Compound; Symmetry; Case; Functional; Remark; Result; experimental value
BaLaCuS2Te; Cmcm; -; DFT-HSE06; -; average volume per atom 29.9 Å^3/atom; -
rock-salt CdS; Fm-3m; -1% biaxial strain in the (110) plane; DFT-HSE06; -; "volumetric mass density 5.985 g/cm³; mean nearest-neighbour distance 2.699 Å; distance from sulfur to the closest atom in its first coordination shell 2.699 Å; maximum distance from S to its first-shell neighbors 2.725 Å; strain component in the direction normal to (110) 0.883 %"; unstrained CdS (phase not stated): density 4.82 g/cm³ (single crystal, hexagonal, class 6mm)
Cu2CdGeS3Se; Cm; -; PET-OMat-S (machine-learned potential); -; ΔEf -0.40 eV atom⁻¹; -
InGaSb2; P-4m2; +5.4% shear strain between [110] and [001]; DFT-PBEsol; -; lowest optical phonon frequency at Γ (imaginary shown as negative) 33.91 cm^-1; -
KGe2H3O5; P1; -; DFT-HSE06; doubtful; direction-averaged hole mass mh (harmonic mean) 2.676 m₀; -
K2HSCl; P21/m; in the K2HSBr lattice; DFT-PBEsol; -; total (electronic + ionic) dielectric constant 7.3; -
Ni3In2Se2 shandite; -; pressure: 4 GPa; DFT (LDA); -; calculated VBM–CBM gap 0.00 eV; -
Li2GeSe3; Cc; -; DFT (LDA); -; average volume per atom 22.4 Å^3/atom; -
HgZn2S2Te; P3m1; -; Stillinger-Weber (force field); -; B0 91 GPa; -
Lu2O2Te; P-3m1; +0.5% (10-10) biaxial strain; DFT (LDA); doubtful: the gap is so narrow that the bands may be crossed or inverted; calculated smallest valence-to-conduction band gap at the same k-point 0.238 eV; -
intermetallic PdCuAl2; Fm-3m; -; DFT-HSE06; -; "electronic density of states near the Fermi level (within about 0.2 eV) 0.167 states/eV per atom; Fermi-surface average of vF 14.63 10⁵ m/s"; -
SiGe; Cm; -; DFT-r2SCAN; -; "cell length a 13.01 Å; lattice parameter b 3.924 Å; cell length c 5.550 Å; volumetric mass density 3.914 g/cm³; mean nearest-neighbour distance 2.381 Å; conventional unit-cell parameter β 115.2 deg"; -
intermetallic PdPtAuCu2; Cm; pressure: 10 GPa; DFT (LDA); -; average volume per atom 13.0 Å^3/atom; -
ε-InSe; -; uniaxial strain ε = +1.5% along [11-20]; rVV10; -; average volume per atom 30.8 Å^3/atom; -
Zr3Ti3MgSe2 (zirconium titanium magnesium selenide); P-62m; -; DFT-HSE06; -; calculated VBM–CBM gap 0.00 eV; -
MgGeN2; R3m; -; PET-OMat-S (machine-learned potential); without LO-TO splitting; maximum zone-center phonon frequency (no LO-TO splitting) 784 cm^-1; -
NiAs-type NbS; P63/mmc; +2% [1-100] uniaxial strain, lateral dimensions fixed; DFT-PBEsol; -; lowest optical phonon frequency at Γ (imaginary shown as negative) 146.0 cm^-1; -
Li3VO4 (lithium vanadium oxide); P-43m; -; vdW-DF; -; ΔEf -2.68 eV atom⁻¹; -
Cs2Bi2O5 (cesium bismuth oxide); P1; -; BEEF-vdW; -; electron band mass 2.86 m₀; -
Cs2Te5 (cesium telluride); C2/m; -; WC; -; electron band mass 0.27 m₀; -
CsRbMg3SiAs4; P2; [010], [100] shear strain component = +3%; DFT-PBEsol; doubtful; total (electronic + ionic) dielectric constant 13.8; -
MoSi2-type Au2Al; -; -; optB88-vdW; -; calculated VBM–CBM gap 0.00 eV; Au2Al (phase not stated): band gap 0 eV (metallic, no gap)
Ba2CaSe3 (barium calcium selenide); P-3m1; -; DFT-HSE06; -; calculated smallest valence-to-conduction band gap at the same k-point 3.244 eV; -
In5Ga2P5As2; R3m; -1.5% biaxial strain in the (0001) plane; r²SCAN+D3(BJ)-ATM; -; "energy difference ΔE with respect to the unstrained lattice 5.295 meV atom⁻¹; mean in-plane stress (negative in compression) -2.343 GPa"; -